[r2SCAN] Ga4NPAs2 (R3m): density = 5.120 g/cm³, mean distance to the nearest neighbour = 2.242 Å, lattice constant a = 3.787 Å, lattice constant c = 37.10 Å, mean distance from the Ga site to its first shell of neighbours = 2.309 Å
[PBEsol] PbSrSn2O6 (P4/mmm): density = 7.739 g/cm³, mean distance to the nearest neighbour = 2.200 Å, lattice constant a = 4.070 Å, lattice constant c = 8.140 Å, mean distance from the Pb site to its 12 nearest neighbours = 2.895 Å
[PBEsol] Cd3Cu5 (Pmm2): density = 9.286 g/cm³, mean distance to the nearest neighbour = 2.639 Å, lattice constant a = 2.820 Å, lattice constant b = 8.695 Å, lattice constant c = 4.777 Å, mean distance from the Cu site to its 12 nearest neighbours = 2.737 Å
[PBE] NbWO5 (I4mm): density = 4.539 g/cm³, mean distance to the nearest neighbour = 1.881 Å, lattice constant a = 5.272 Å, lattice constant c = 9.392 Å, mean distance from the Nb site to its 5 nearest neighbours = 1.946 Å
[PBEsol] Hf4C3N (Pm-3m): density = 13.23 g/cm³, mean distance to the nearest neighbour = 2.289 Å, lattice constant a = 4.577 Å, mean distance from the Hf site to its 6 nearest neighbours = 2.289 Å
[PBEsol] KAu3NI (P3m1): density = 7.947 g/cm³, mean distance to the nearest neighbour = 2.391 Å, lattice constant a = 5.666 Å, lattice constant c = 5.795 Å, mean distance from the K site to its 12 nearest neighbours = 3.510 Å
[PBEsol] YNb (Pm-3m): density = 6.758 g/cm³, mean distance to the nearest neighbour = 3.073 Å, lattice constant a = 3.548 Å, shortest distance from Nb to another atom = 3.073 Å
[r2SCAN] InGa3Sb3As (Amm2): density = 5.482 g/cm³, mean distance to the nearest neighbour = 2.620 Å, lattice constant a = 4.338 Å, lattice constant b = 8.685 Å, lattice constant c = 12.29 Å, mean distance from the Sb site to its 4 nearest neighbours = 2.690 Å
[PBE+D3(BJ)] InB7N8 (Imm2): density = 3.058 g/cm³, mean distance to the nearest neighbour = 1.503 Å, lattice constant a = 2.620 Å, lattice constant b = 26.51 Å, lattice constant c = 4.730 Å, mean distance from the In site to its 3 nearest neighbours = 1.786 Å
[rev-vdW-DF2] CuSnO2 (P4mm): density = 5.731 g/cm³, mean distance to the nearest neighbour = 2.032 Å, lattice constant a = 3.849 Å, lattice constant c = 4.190 Å, mean distance from the Cu site to its 4 nearest neighbours = 1.956 Å
[LDA] CdCuF4 (P4/mmm) (remark: not the ground state): density = 6.285 g/cm³, mean distance to the nearest neighbour = 2.176 Å, lattice constant a = 3.593 Å, lattice constant c = 5.157 Å, mean distance from the Cu site to its 8 nearest neighbours = 2.158 Å
[PBE] PtAuIn2Ge2 (R-3m): density = 9.590 g/cm³, mean distance to the nearest neighbour = 2.729 Å, lattice constant a = 4.373 Å, mean distance from the In site to its 7 nearest neighbours = 2.956 Å
[PBE] KLi2AuO2 (Ama2): density = 4.886 g/cm³, mean distance to the nearest neighbour = 2.049 Å, lattice constant a = 5.782 Å, lattice constant b = 5.583 Å, lattice constant c = 11.87 Å
[r²SCAN+rVV10] BAs (P63/mmc): density = 3.876 g/cm³, mean distance to the nearest neighbour = 1.944 Å, lattice constant a = 3.367 Å, mean distance from the As site to its 3 nearest neighbours = 1.944 Å [lab value: BAs (F-43m): density = 5.22 g/cm³]
[PBE] TlNbSi2 (P63mc): density = 7.201 g/cm³, mean distance to the nearest neighbour = 2.603 Å, lattice constant a = 3.512 Å, lattice constant c = 15.26 Å, mean distance from the Si site to its first shell of neighbours = 2.439 Å
[PBEsol] In2BiSbS4 (C2/m): density = 5.894 g/cm³, mean distance to the nearest neighbour = 2.839 Å, lattice constant a = 13.95 Å, lattice constant b = 4.036 Å, lattice constant c = 6.988 Å, β of the conventional cell = 99.57 °